Computed values

Formula	Case	Method	Result
gaseous Ir(MeCp)(C2H4)⁻	doublet, anion of: (ethylene)(methylcyclopentadienyl)iridium	ωB97X-D3(BJ)	shortest centre–ligand Ir–C bond distance 2.071 angstrom; maximum centre-to-ligand Ir–C distance 2.273 angstrom; C2H4-Ir-MeCp angle 166 degrees
gaseous Ir(MeCp)(chd)	name: (1,3-cyclohexadiene)(methylcyclopentadienyl)iridium	ωB97X-D3(BJ)	shortest centre–ligand Ir–C bond distance 2.108 angstrom; maximum centre-to-ligand Ir–C distance 2.264 angstrom; MeCp-Ir-chd angle 175 degrees